[LDA] ordered In0.5Ga0.5P (P3m1, #156): frequency of the lowest Γ-point optical mode (negative values denote imaginary frequencies) = 60.67 cm⁻¹
[r2SCAN] CaPb4S5 (I4/m, #87): strong-absorption onset (α = 10 μm⁻¹) = 2.159 eV, 589 nm reflectivity = 36.43 %, index of refraction at 589 nm = 3.998, imaginary part of the refractive index at 589 nm = 0.419, index of refraction at 193 nm = 1.365, imaginary part of the refractive index at 193 nm = 1.819
[r2SCAN] InBiSb2S3Te3 (Cm, #8), Cm-type order, 100% pairs of dissimilar atoms: electron effective mass m* = 0.20 mₑ
[HSE06] LaZnGa (Imma, #74) (remark: doubtful: it includes the strain energy of another functional's geometry): ΔHf = -0.5 eV per atom
[r2SCAN+D3(BJ)] BiS (P-3m1, #164), +1.2% [1-100]/[0001] shear strain: energy relative to the unstrained structure = 0.230 meV/atom, shear stress τ = 0.227 GPa
[PBEsol] GaAlPSb (P3m1, #156), +3.38% [0001]/[11-20] shear strain: frequency of the lowest Γ-point optical mode (negative values denote imaginary frequencies) = 51.30 cm⁻¹
[HSE06] Li4BaAs2 (R-3m, #166): theoretical band gap Eg = 1.2 eV
[r2SCAN-L] Al2TaC2 (Immm): volume per atom = 12 Å^3/atom
[PBEsol] Mo4Re (I4/m, #87): density of states N(E) averaged over approximately EF ± 0.2 eV = 0.823 states/eV per atom
[rev-vdW-DF2] GeSb6S10 (R-3m), -1.5% biaxial strain in the (0001) plane: theoretical band gap Eg = 0.4 eV
[LDA] Ge20H46N2O2Zn2 (P-1) (remark: doubtful): directionally averaged hole effective mass (harmonic mean) = 1.635 mₑ
[SevenNet-l3i5 (machine-learned potential)] MoVSSe3 (P3m1, #156) (remark: doubtful: it includes the strain energy of another functional's geometry): ΔHf = -0.6 eV per atom
[r2SCAN] Pt5Rh3 (R-3m): mass density = 18.05 g/cm^3, mean nearest-neighbour (NN) spacing = 2.751 Å, lattice parameter along the a axis = 5.512 Å, c-axis lattice parameter = 13.47 Å, mean distance d_avg of the 12 nearest atoms from the Rh site = 2.754 Å
[rev-vdW-DF2] Mo3S4Te2 (P3m1, #156): volume per atom = 21 Å^3/atom
[PBEsol] Hf4CN2 (P1, #1): theoretical band gap Eg = 0.0 eV
[r2SCAN] Pb3MgSnSe5 (R-3m, #166), R-3m-type order, 33% pairs of dissimilar atoms: theoretical band gap Eg = 0.3 eV